Calculated properties

* lanthanum iridium germanide (La₂Ir₂Ge) (space group C2/c, no. 15): r2SCAN calculated band gap 0.00 eV
* intermetallic Cu₅Ag₃ (space group P4/mmm, no. 123): r2SCAN calculated band gap 0.00 eV
* C26H36N2O10Zn (space group C2): HSE06 calculated band gap 5.02 eV
* intermetallic YMg₈Pd₄ (space group I4/mmm, no. 139): r2SCAN calculated band gap 0.00 eV